Simulation summary

cubic ordered Ga0.875Al0.125As (F-43m), Ni incorporated on the Ga sublattice, an ordered alloy, on the 4a site with 4 As neighbours at a mean 2.46 Å; DFT-r2SCAN; distance from the Ni atom to its nearest neighbour, As (charge 0): 2.35 Å; displacement of the Ni atom from the lattice site (charge 0): 0.06 Å; distance from the Ni atom to its nearest neighbour, As (charge -1): 2.33 Å; displacement of the Ni atom from the lattice site (charge -1): 0.06 Å; distance from the Ni atom to its nearest neighbour, As (charge -2): 2.30 Å; displacement of the Ni atom from the lattice site (charge -2): 0.07 Å